Computed values

A 2D slab of trigonal TlGaS2 (P3m1) (4 layers) was studied in PBE+D3(BJ) (remark: doubtful), where its work function equals 6.6 eV.